Calculations on the gas-phase dissociative electron attachment e⁻ + ZnH(vinyl) → Zn(vinyl) + H⁻ with PBE0-D3(BJ)//ωB97X-D3(BJ) (remark: not checked against measurements) yield a thermodynamic energy threshold E_thr at 0 K of 2.67 eV.
With rev-vdW-DF2, we obtain for atomic N on the ferromagnetic Co(0001) surface (N coverage 2.1 atoms/nm², lowest-energy site) a height of the nitrogen atom over the uppermost atoms of the pristine surface of 1.01 angstrom, a shortest N–Co distance of 1.76 angstrom, a Bader charge of the nitrogen atom of -0.80 e and a change in the slab's magnetic moment of -2.0 μB.
Calculations on the reaction Ru(tmm)(CO)3 → Ru(tmm)(CO)2* + CO (Ru(tmm)(CO)3 = tricarbonyl(trimethylenemethane)ruthenium) at a full inhibitor layer of butanoic acid (bound by nPrCOOH + NH2* → C4H7O2* + NH3; 4.3 per nm²) on amorphous Si₃N₄ surface with 4.3 NH₂ nm⁻² and 4.3 NH nm⁻² (1.16 nm² surface unit cell) with ωB97M-V//r²SCAN+rVV10 (remark: not checked against measurements; from a constrained structure, not a true saddle; its edge-sharing tetrahedra may be unusually reactive; one patch of a glass that a learned potential made; the slab has a lower form) yield a ΔETS (vs. separated reactants) of 2.61 eV, a transition-state energy relative to the adsorbed state of 3.23 eV and a change in transition-state energy on inhibition, inhibited minus uninhibited, most favourable site on each surface of 1.76 eV.
Calculations on the removal of one hydrogen atom from an isolated SbH₂(NCO) molecule to leave SbH(NCO) with CCSD(T)//ωB97X-D3(BJ) (remark: not checked against measurements) yield a 0 K bond dissociation energy of 2.71 eV.
Calculations on an interstitial O2 molecule in amorphous In-Ga-Zn oxide (In:Ga:Zn = 1:1:2) (at a site beside a void where it rests at charge 0 as a triplet O2 molecule, with O bonded to no metal, and O bonded to no metal, Fermi level at the conduction band minimum, against O2 gas) with HSE06 (relaxed in HSE06) (remark: a learned potential made the glass; not checked against measurements, and a related check on crystals missed; without dispersion; one site in one model) yield a defect formation energy, q = 0 of 0.46 eV, a defect formation energy, q = -1 of 0.15 eV and a defect formation energy, q = -2 of -0.28 eV.
With LDA on r²SCAN+rVV10 geometries, we obtain for an unsupported (-111) nanosheet comprising 5 cationic layers of m-HfO₂ (P21/c) (surface peroxide formed by adding 1 O to each face of the 44 Å² cell) (remark: not checked against measurements) an E_surf (mean of both faces, relative to the crystal and free O2 at 0 K) of 1.33 J m⁻², a total energy referenced to the bulk monoclinic (P21/c) crystal and isolated O₂ molecules at T = 0 K of 361.8 meV per cation, an energy change on O₂ uptake by the bare film to form peroxide, per oxygen atom added (negative if favored) of -0.179 eV and an absolute vacuum-level difference between the two surfaces of 0.00 eV.
Calculations on an O vacancy with 2 N in place of 2 O beside it near the interface of amorphous SiO2 on amorphous InGaZnO4 (1.3 Å into the amorphous InGaZnO4 from interface 1) with r²SCAN (remark: one site in one model; the glass itself may hold the carrier; the defect moves or rebonds away from this site; a nearby site is lower; a lower state of another sort isn't counted; includes a wider rearrangement of the stack; an unsure charge correction; the same calculation in HSE06 missed its lab check) yield a +4/+3 CTL referenced to the VBM of amorphous InGaZnO₄ of 0.52 eV.
With r²SCAN+rVV10, we obtain for wurtzite GaN with zirconium substituted on 12.5% of cation sites and a compensating cation-vacancy concentration of 4.17% of cation sites (0 GPa, Ga₄₀Zr₆N₄₈ quasirandom supercell, single configuration) an effective number of nearest neighbors of Ga of 4.0, a d_mean(Ga), bond length of 1.949 angstrom, an effective number of nearest neighbors of Zr of 4.0, a d_mean(Zr), bond length of 2.072 angstrom, an effective number of nearest neighbors of N of 3.8 and a d_mean(N), bond length of 1.960 angstrom.
Calculations on the gas-phase dissociative electron attachment e⁻ + ZnMe(CF3) → Zn(CF3) + CH3⁻ with PBE0-D3(BJ)//ωB97X-D3(BJ) (remark: not checked against measurements) yield a thermodynamic energy threshold E_thr at 0 K of 3.12 eV.
Calculations on the reaction Hf(MeCp)2Me(OMe) → Hf(MeCp)2(OMe)* + Me* (Hf(MeCp)2Me(OMe) = methoxo(methyl)bis(methylcyclopentadienyl)hafnium) at a full inhibitor layer of acetylacetone (enol) (bound by Hacac → C5H7O2* + ½ H2; 2.7 per nm²), less one molecule per cell, on Cu (111), bare (1.48 nm² surface unit cell) with r²SCAN+rVV10 (remark: not checked against measurements; a lower path may exist; from a constrained structure, not a true saddle; the inhibitors move aside, over an unknown barrier) yield a ΔETS (vs. separated reactants) of 0.24 eV, a transition-state energy relative to the adsorbed state of 1.43 eV and a change in transition-state energy on inhibition, inhibited minus uninhibited, most favourable site on each surface of 0.87 eV.
With r²SCAN+rVV10, we obtain for the reaction O-GaMe2* + O → O-GaMe(CH2)* + OH (hydrogen abstraction by a radical; following O-H* + GaMe3 → O-GaMe2* + CH4; the grafted Ga is bonded to one O and one OH of the surface) on α-cristobalite SiO₂(101) surface with 4.9 single silanol groups/nm² (1.63 nm² surface cell) a ZPE contribution to Ea (from the adsorbed state) of -0.15 eV, a ZPE correction to the TS energy (relative to separated reactants) of -0.12 eV and a zero-point energy correction to the reaction energy (separated reactants to separated products) of -0.13 eV.
With CCSD(T)//ωB97X-D3(BJ), we obtain for the gas-phase dissociation InMe(NH2) → In(NH2) + CH3 (remark: not checked against measurements) a 0 K bond dissociation energy of 0.73 eV.
With HSE06 + one-dimensional multiphonon theory, we obtain for N on Si's site in diamond cubic Si (Fd-3m) (net spin 1 μB at charge 0 and 0 μB at charge -1) (remark: from an extrapolated curve; other routes probably dominate; such values missed their lab check badly, and real capture can be far faster) a hole trapping cross-section at 300 K, direct multiphonon mechanism, trap charge -1 before capture of 3.8e-18 cm², a hole trapping cross-section at 150 K, direct multiphonon mechanism, trap charge -1 before capture of 8.9e-20 cm², a hole trapping cross-section at 450 K, direct multiphonon mechanism, trap charge -1 before capture of 3.3e-17 cm², a direct multiphonon hole capture coefficient at 300 K for the defect in charge state -1 of 5.9e-11 cm³/s and an activation energy of the hole capture cross section near 300 K for charge state -1 of 0.15 eV.
Calculations on a fluorine atom occupying a nitrogen lattice site complexed with a vacant gallium site in alpha-gallium(III) nitride (charge +1, spin 1, about Cs symmetry, nucleus: Ga with 4 N at 1.87 to 1.98 Å, 4.68 Å from the atom with the most spin) with HSE06 (remark: the ground state is unsure) yield a nuclear quadrupole coupling constant (NQCC) of gallium-69 of -25.5 MHz, an asymmetry parameter of the electric-field-gradient (EFG) tensor of 0.19, a site spin magnetisation (Voronoi-cell integration) of 0.001 electrons, a site-projected net spin of s character (PAW sphere) of -0.001 electrons and an integrated d spin density inside the atomic PAW sphere of 0.002 electrons.
With harmonic transition-state theory on rev-vdW-DF2, we obtain for the dissociation of adsorbed C₂H₅ into adsorbed C₂H₄ and H on the Al/Ni-terminated NiAl(110) surface (remark: this method missed its lab check on barriers) a log10 of the forward rate constant in s⁻¹ at 200 °C of 5.2, a log10 of the forward rate constant in s⁻¹ at 300 °C of 6.5, a log10 of the forward rate constant in s⁻¹ at 400 °C of 7.3 and a log10(k_rev/s⁻¹) at 300 °C, per site at unit coverages of 6.3.
With r²SCAN, we obtain for F-doped amorphous In-Ga-O (one F_O, In:Ga = 2:1) (Q = +1, fluoride ion, CN = 3, r(In–F) = 2.21/2.23/2.28 Å) (remark: a learned potential made the glass) a highest harmonic vibrational frequency of the defect atoms (host fixed) of 358 cm^-1 and an atoms-in-molecules (AIM) charge on that fluorine atom of -0.80 e.
With transition-state theory on PBEsol, we obtain for a single adsorbed Ru atom on Ru(0001) surface-alloyed with Bi to 25% of the top layer (remark: not checked against measurements; the search for paths was incomplete; a lower route may have been missed; the clean slab's structure differs between functionals; the added element's arrangement is assumed) a single-path hopping rate in the most favourable direction at 25 °C of 1.5e-05 s⁻¹, a single-path hopping rate in the most favourable direction at 100 °C of 0.047 s⁻¹, a single-path hopping rate in the most favourable direction at 250 °C of 440 s⁻¹ and a single-path hopping rate in the most favourable direction at 400 °C of 71000 s⁻¹.
With r²SCAN, we obtain for an O atom (bonded to 2 Ga and 1 Zn; to 1 In and 2 Ga without the defect; 2.98 Å from the defect) at an O vacancy holding one H (charge -1; as H on metal; the missing O was bonded to 1 In, 1 Ga and 2 Zn; nearest metals Zn at 1.9 Å, Ga at 1.9 Å, Zn at 2.4 Å, In at 3.2 Å and Ga at 3.4 Å) in amorphous 3:1:2 indium-gallium-zinc oxide (remark: not checked against measurements; a learned potential made the glass; it may ionize in a larger cell; metals trap two of the electrons, and in HSE06 such forms are almost never as stable as charge +1; without the cell's charged background, about 0.2 eV higher per unit of positive charge; with the core hole its sign may differ) an O 1s binding energy shift without final-state effects, relative to the O average in the defect-free film of 0.26 eV and a ΔEB(O 1s, initial state) with respect to the same site in the defect-free cell of 0.17 eV.
Calculations on an isolated pair of neutral Ni and Tl atoms (lowest electronic state found, relative to the separate atoms) with scalar-relativistic MP2 (remark: not checked against measurements) yield a V(r = 0.8 Å) of 479.2 eV and a V(r = 0.9 Å) of 294.3 eV.
With r²SCAN+rVV10, we obtain for an unsupported (001) nanosheet comprising 6 cationic layers of m-Hf₀.₅Zr₀.₅O₂ (P21/c) (alternating Hf and Zr planes, 2 O adsorbed as peroxide on each surface per 27 Å² cell) (remark: not checked against measurements) an effective coordination number in cation layer 1, counted from the surface with the higher vacuum level of 6.6, an effective coordination number in cation layer 2, counted from the surface with the higher vacuum level of 6.5, an effective coordination number in cation layer 3, counted from the surface with the higher vacuum level of 6.6, an effective coordination number in cation layer 4, counted from the surface with the higher vacuum level of 6.6, an effective coordination number in cation layer 5, counted from the surface with the higher vacuum level of 6.5 and an effective coordination number in cation layer 6, counted from the surface with the higher vacuum level of 6.7.
Calculations on a C atom (bonded to 3 H and C; C-C 1.52 Å) of gaseous (2,4-dimethylpentadienyl)(ethylcyclopentadienyl)ruthenium (Ru(EtCp)(dmpd)) (free gas-phase molecule) with HSE06 ΔSCF on r²SCAN+rVV10 geometries (remark: its lab check passed, but lacked some of these elements) yield a C 1s CEBE (vs. vacuum, calibrated to one measured line) of 290.23 eV and a ΔBE(C 1s) vs. gas-phase CH₄ (reference C bonded to 4 H) of -0.61 eV.
Calculations on a Zn atom (neighbours O at 1.88, 1.94 and 2.04 Å; nearest metal Ga at 3.00 Å; 1.89 Å from the defect) with the most spin in its sphere at an O vacancy (charge +1; the missing O was bonded to 4 Zn; nearest metals Zn at 1.9 Å, Zn at 2.0 Å, Zn at 2.3 Å, Zn at 2.5 Å and Zn at 2.6 Å) in amorphous 1:3:6 indium-gallium-zinc oxide with r²SCAN (remark: not checked against measurements; a learned potential made the glass; it may ionize in a larger cell; the isotropic part lacks core polarization; this form is never the stable one in HSE06) yield a ⁶⁷Zn isotropic hyperfine parameter A_iso of 175 MHz, a principal ⁶⁷Zn hyperfine coupling constant of smallest magnitude of 166 MHz, a principal ⁶⁷Zn hyperfine coupling constant of intermediate magnitude of 172 MHz and a ⁶⁷Zn HFC tensor principal value of greatest magnitude of 188 MHz.
Calculations on gaseous WCl5(C2H4)⁻ (triplet, anion of: pentachloro(ethylene)tungsten) with ωB97X-D3(BJ) yield a net Hirshfeld charge on the W atom of 0.36 e, a lowest Hirshfeld partial charge on any Cl atom of -0.30 e, a maximum Hirshfeld partial charge among the Cl atoms of -0.26 e, a Hirshfeld charge of the ethene ligand of 0.00 e, a Hirshfeld Nα − Nβ for the W atom of 1.48 and a lowest Hirshfeld atomic spin density among the Cl atoms of 0.07.
Calculations on a Ga atom (bonded to 4 O at 1.81 to 1.90 Å; 2.5 Å from the defect's centre; 3.3 Å into the amorphous In3GaZn2O8 from the interface) at an O vacancy (charge +2; 2.8 Å into the amorphous In3GaZn2O8 from the interface) in a stack of amorphous Al2O3 on amorphous In3GaZn2O8 with HSE06 (remark: one small model of the interface; includes a wider rearrangement of the stack; atoms move off their sites) yield a ground-state IAO charge of Ga of 1.06 e.